First-principles data

Crystal & Space group & Functional & Calculated bandgap energy [eV] \\
\hline
Ir2 La1 P2 Sr1 & P-3m1 & SCAN & 0.0 \\